Simulation summary

| compound | space group | theory | volume [Å^3/atom] |
|---|---|---|---|
| LuHgBr3 | Pm-3m | DFT-r2SCAN | 32.9 |